Computed values

β-Ga₂O₃, calcium-germanium pair (Ca(Ga)–Ge(Ga)), charge 0, on the Ga site with 6 O at 1.94 to 2.07 Å and the Ga site with 4 O at 1.84 to 1.87 Å / r²SCAN (remark: such values missed their lab check, which had only other elements) / initial-state Ga 2p binding-energy shift from the perfect crystal (one atom 2.8 Å from the defect's centre, the lower in value of 2 sorts there): -0.07 eV / initial-state Ga 2p binding-energy shift from the perfect crystal (one atom 2.8 Å from the defect's centre, the higher in value of 2 sorts there): 0.15 eV / initial-state Ga 2p binding-energy shift from the perfect crystal (one atom 4.1 Å from the defect's centre): 0.27 eV / initial-state Ga 2p binding-energy shift from the perfect crystal (one atom 4.2 Å from the defect's centre): -0.25 eV
α-GaN, cadmium-fluorine pair (Cd(Ga)–F(N)), charge +1 / r²SCAN (remark: such values missed their lab check, which had only other elements) / initial-state Ga 2p binding-energy shift from the perfect crystal (one atom 2.6 Å from the defect's centre): 1.21 eV / initial-state Ga 2p binding-energy shift from the perfect crystal (mean over 2 atoms 2.7 Å from the defect's centre): 1.21 eV / initial-state Ga 2p binding-energy shift from the perfect crystal (mean over 2 atoms 3.9 Å from the defect's centre): 0.13 eV / initial-state Ga 2p binding-energy shift from the perfect crystal (mean over 2 atoms 4.1 Å from the defect's centre): 0.12 eV
zinc-blende GaAs (space group F-43m), As on Ga's site next to Si on Ga's site, charge +1 / r²SCAN (remark: such values missed their lab check, which had only other elements; one k-point can split like atoms by about 0.3 eV) / initial-state Ga 2p binding-energy shift from the perfect crystal (mean over 2 atoms 3.5 Å from the defect's centre): 0.40 eV / initial-state Ga 2p binding-energy shift from the perfect crystal (one atom 4.5 Å from the defect's centre): 0.26 eV / initial-state Ga 2p binding-energy shift from the perfect crystal (mean over 2 atoms 5.3 Å from the defect's centre, the lower in value of 2 sorts there): 0.18 eV / initial-state Ga 2p binding-energy shift from the perfect crystal (mean over 3 atoms 5.3 Å from the defect's centre, the higher in value of 2 sorts there): 0.28 eV / initial-state Ga 2p binding-energy shift from the perfect crystal (one atom 6.0 Å from the defect's centre): 0.12 eV